DFT results

When a vacancy of C next to a vacancy of Si in 4H-SiC (P63mc) (in its lowest form at each charge) is calculated with r²SCAN (remark: the spin is unsure; not checked against measurements), the relaxation volume (charge +1, Fermi level at the valence band top) is 0.5 Å³, the relaxation volume (charge +1, Fermi level at the conduction band bottom) is 0.9 Å³, the slope of the formation energy with tensile biaxial strain in the (001) plane (charge +1, Fermi level at the valence band top) is 37 meV/%, the slope of the formation energy with tensile strain under uniaxial stress along [100] (charge +1, Fermi level at the valence band top, minimum over orientations) is -6 meV/% and the slope of the formation energy with tensile strain under uniaxial stress along [100] (charge +1, Fermi level at the valence band top, maximum over orientations) is 25 meV/%.